First-principles data

At the r²SCAN level, La₆AuIn₂ [P-62m, hexagonal] shows an electronic density of states at the Fermi level N(E_F) of 1.01 per eV per atom.
At the r²SCAN+rVV10 level, K₂U₂ZrSe₆ [C2/m, monoclinic] shows an electronic density of states at the Fermi level N(E_F) of 0.10 per eV per atom.
According to r²SCAN, RhPt₂ [Cmcm, orthorhombic] has an electronic density of states at the Fermi level N(E_F) of 1.28 per eV per atom.
At the r²SCAN level, BaPt₆Ga₄ [P-6m2, hexagonal] shows an electronic density of states at the Fermi level N(E_F) of 0.47 per eV per atom.
At the r²SCAN level, UFe₂P₂ [I4/mmm, tetragonal] shows an electronic density of states at the Fermi level N(E_F) of 0.72 per eV per atom.
At the r²SCAN+rVV10 level, SnTaTe₂ [P6₃/mmc, hexagonal] shows an electronic density of states at the Fermi level N(E_F) of 0.47 per eV per atom.
According to r²SCAN, CaCu₂Al₃ [Cmcm, orthorhombic] has an electronic density of states at the Fermi level N(E_F) of 0.17 per eV per atom.
At the r²SCAN+rVV10 level, YBiTe [I4/mmm, tetragonal] shows an electronic density of states at the Fermi level N(E_F) of 0.11 per eV per atom.
According to r²SCAN, Co₂Sn₃ [C2/c, monoclinic] has an electronic density of states at the Fermi level N(E_F) of 0.33 per eV per atom.
At the r²SCAN level, Rh₂AgGa₂ [P4/mbm, tetragonal] shows an electronic density of states at the Fermi level N(E_F) of 0.35 per eV per atom.
According to r²SCAN, MgPtZn₂ [Fm-3m, cubic] has an electronic density of states at the Fermi level N(E_F) of 0.27 per eV per atom.
At the r²SCAN level, V₆CoAl [Pm-3, cubic] shows an electronic density of states at the Fermi level N(E_F) of 1.06 per eV per atom.
At the r²SCAN+rVV10 level, Rb₂TlUTe₄ [P2/m, monoclinic] shows an electronic density of states at the Fermi level N(E_F) of 0.46 per eV per atom.
At the r²SCAN level, Ca₃Ni₂Ga₉ [Immm, orthorhombic] shows an electronic density of states at the Fermi level N(E_F) of 0.35 per eV per atom.
According to r²SCAN, Y2Pd2Bi [P4/mbm] has an electronic density of states at the Fermi level N(E_F) of 0.62 per eV per atom.
According to r²SCAN, Hf₂Ni₂Pd [P4/mbm, tetragonal] has an electronic density of states at the Fermi level N(E_F) of 0.61 per eV per atom.